crystal; space group; theory; remark; Pugh's ratio B/G; longitudinal sound velocity vL [km/s]; shear sound velocity [km/s]; Debye velocity [km/s]; T_Debye [K]; lower limit of lattice thermal conductivity [W m⁻¹ K⁻¹]
monoclinic Cr2Ti2O7; C2/m, #12; r2SCAN+U; -; 2.70; 7.81; 3.89; 4.36; 566; 1.6
tetragonal Tl2AgCuSe4; I-4, #82; r2SCAN+rVV10; metallic, and in good metals electrons carry most of the heat; 3.72; 3.25; 1.45; 1.63; 162; 0.38
tetragonal Sc4In3Ga; P4/mmm, #123; r²SCAN; metallic, and in good metals electrons carry most of the heat; 1.82; 4.72; 2.66; 2.96; 318; 0.73
double perovskite Eu2MgIrO6; -; r²SCAN; -; 2.38; 5.43; 2.82; 3.15; 411; 1.2